Calculated properties

Crystal & Symmetry & System & Theory & Remark & Result \\
\hline
ordered SnS$_{1.5}$Se$_{0.5}$ & Imm2, no. 44 & neutral S antisite on the Se site, 24 atoms/cell & GGA-PBEsol & - & average displacement of first-nearest-neighbor atoms away from the defect site -0.013 Å; largest displacement of a host atom 0.026 Å \\
ordered AlP$_{0.75}$As$_{0.25}$ & R3m, no. 160 & - & GGA-PBEsol & - & lattice constant a 3.909 Å; c-axis length 38.30 Å \\
ordered RbTe$_{0.5}$S$_{0.5}$ & P3, no. 143 & Bi on the Te site (site 3 of 3), 1 of 9 replaced & LDA & doubtful: it includes the strain energy of another functional's geometry & energy of substitution 1.62 eV \\
ordered In$_{0.2}$Ga$_{0.8}$As$_{0.2}$P$_{0.8}$ & I-4, no. 82 & - & GGA-PBE & - & hole effective mass (harmonic mean over directions) 0.180 m_0 \\
In4GaAs5 & Cm & neutral As vacancy (site 4 of 5), 30-atom cell, from the pure elements & PET-MAD-S 1.6 (machine-learned potential) & - & energy of formation 2.61 eV \\
BiSbSeTe2 & R3m & - & PBE+D3(BJ) & - & bulk modulus B 39 GPa \\
Al$_2$GaIn$_4$P$_7$ & R3m, no. 160 & Zn on the In site (site 3 of 4), 25% Zn doping & GGA-PBE & - & calculated widest DOS gap near the Fermi level E$_F$ 0.413 eV; calculated electronic gap between occupied and empty levels 0.000 eV \\
TaSTe & R3m, no. 160 & sheet, 4-layer-thick film & rVV10 & - & electronic DOS in a window of about ±0.2 eV centered on the Fermi energy 0.956 states/eV per atom \\
monoclinic zirconia(001) slab & P2$_1$/c, no. 14 & film thickness 7.8 Å & r²SCAN & - & valence band maximum below the vacuum level 7.43 eV \\
ordered WS$_{1.2}$Se$_{0.8}$ & Cm, no. 8 & sheet, 2-layer-thick film & PBE+D3(BJ) & - & mean NN distance 2.438 Å; height difference Δz between the highest and lowest atoms 9.843 Å; mean interlayer d-spacing 6.258 Å \\
ordered H$_2$Cd$_{0.5}$Zn$_{0.5}$O$_2$ & P2/m, no. 10 & sheet, 2-layer-thick film & r²SCAN+rVV10 & - & electron affinity 1.59 eV \\
MoSTe & P3m1, no. 156 & Bi on the S site (site 2 of 4), 8.33% Bi doping & LDA & - & electronic DOS in a window of about ±0.4 eV centered on the Fermi energy 0.237 states/eV per atom \\